Q: What does r2SCAN+rVV10 give for Al4GaSb5 (Imm2)?
A: The ΔHf is -0.2 eV atom⁻¹.

Q: What does DFT-HSE06 give for Be2ZnS3 (Fdd2)?
A: The ΔHf is -1.1 eV atom⁻¹.